r2SCAN run on Rb2PtF8 (C2/m, No. 12) finished: first-neighbor distance r(Pt–F) = 1.88 Å, distance between nearest fluorine atoms = 1.97 Å, first-neighbor distance r(Rb–F) = 2.74 Å